| Formula | System | Theory | Lattice constant a [Å] | Lattice constant c [Å] | Mean distance from the doped site to its 6 nearest neighbours [Å] | Change in volume per atom [%] |
|---|---|---|---|---|---|---|
| ilmenite ZnSnO₃ | point defect Co_Zn, 12.5% Co | hybrid DFT (HSE06) | 5.293 | 14.11 | 2.158 | -0.041 |